| formula | space group | system | functional | remark | result |
|---|---|---|---|---|---|
| Zr5Ge3 | Fmmm | Ga substituting for Ge (9-fold site), 1 in 12 | DFT (r2SCAN) | - | density of states within about 0.4 eV of the Fermi level 0.872 states/eV per atom |
| BaIrGa6 | P4/mmm | neutral Ga vacancy (next to 5 Ga), 32-atom cell, from the pure elements | PET-MAD-S 1.6 (machine-learned potential) | - | formation energy 0.9 eV |
| (10-10)-oriented Au5Al surface | No. 189 | film 8.6 angstroms in thickness | EAM (force field) | - | surface energy 1.2 J/m2 |
| ordered Ta0.8Nb0.2W | No. 65 | - | DFT (PBEsol) | doubtful | energy of mixing from Ta2W3 and Ta2Nb3 in the I4/mmm structure 4.316 meV/atom |
| Y2Ni3B6 | Cmmm | (010) surface, 4.3 Å film | DFT (r2SCAN) | - | mean distance to the nearest neighbour 1.941 Å; distance between the film's outermost nuclei 3.601 Å; shortest distance between two atoms 1.618 Å |
| Ti5Si4 | No. 92 | Ga dopant on a Si site (GaSi) (site 2 of 2), 1 of 16 replaced | DFT (r2SCAN) | - | density of states within about 0.4 eV of the Fermi level 0.618 states/eV per atom |
| MgCd2ZnSe4 | P-42m | neutral Zn vacancy, 32-atom cell | DFT (r2SCAN) | doubtful: the moment doesn't fit the electron count, so bands are partly filled on this k-mesh | theoretical widest gap near the Fermi level 1.727 eV; theoretical gap between filled and empty levels 0.000 eV |
| IrCoCu2Al6 | No. 156 | neutral Cu antisite on the Co site (CuCo), 40 atoms per supercell | r2SCAN+rVV10 | - | density of states within about 0.4 eV of the Fermi level 0.226 states/eV per atom |
| SrZrCu10 | No. 47 | neutral Cu-site vacancy (VCu) (site 4 of 5), 24-atom host supercell, chemical potentials taken from the elemental phases | DFT (r2SCAN) | - | formation energy 0.9 eV |
| TiMoSe3Te | P3m1 | As substituting for Se (site 2 of 3), 1 in 12 | vdW-DF3-opt2 | - | density of states within about 0.4 eV of the Fermi level 0.525 states/eV per atom |
| RhPt2Cu2Ni3 | No. 12 | - | AM05 | - | theoretical band gap 0.0 eV |
| Na2LiRhH6 | No. 225 | neutral Na-site vacancy (VNa), 40 atoms per supercell | DFT (PBEsol) | - | net spin moment of the cell 0.999 μB; largest spin moment on one atom 0.135 μB |
| TiTaMo2 | Cmcm | - | DFT (PBEsol) | without LO-TO splitting | highest zone-center phonon frequency 268 cm-1 |
| (11-20)-oriented BaAg2 surface | No. 191 | film 9.6 angstroms in thickness | PET-MAD-S 1.6 (machine-learned potential) | - | surface energy 0.6 J/m2 |
| B19 TiAu | Pmma | (100) surface, 4.6 Å film | DFT (r2SCAN) | - | work function 4.3 eV |
| (001)-oriented RuP3 surface | No. 2 | film 18.1 angstroms in thickness | DFT (r2SCAN) | - | mean distance to the nearest neighbour 2.221 Å; distance between the film's outermost nuclei 17.68 Å; shortest distance between two atoms 2.149 Å |